DFT results

monoclinic HfO2 [P21/c], Y on Hf's site next to interstitial Cu, charge -1, spin 1/2, about C1 symmetry, nucleus: O with 1 Cu at 1.97 Å and 3 Hf at 2.12 to 2.16 Å, 1.97 Å from the atom with the most spin by r2SCAN on HSE06 geometries (remark: this charge is never the stable one; in a test radical the isotropic part was over 25% off the all-electron value) → ¹⁷O isotropic hyperfine coupling constant -35.3 MHz, uniaxial hyperfine constant b of the oxygen-17 nucleus (A∥ = a + 2b) -12.5 MHz